[HSE06 ΔSCF on r2SCAN+rVV10 geometries] hydroxylated monoclinic HfO2(001) surface (7.6 bridging OH/nm²), surface Hf atom (bonded to 6 O, and to O of the adsorbate; 1.1 Å below the adsorbate-free surface's top heavy atom) beside the adsorbed product of the step O-Hf(NEtMe)3* + H2O → O-Hf(NEtMe)2(OH)* + HNEtMe (earlier: Hf(NEtMe)4 binds at O-H and loses NEtMe as HNEtMe), coverage 0.95 × 10¹⁴ cm⁻² (remark: its lab check passed, but had no case like this; the product may have lower forms; less sure for a transition metal in a compound): Hf 4f7/2 CLS relative to the substrate component = -0.09 eV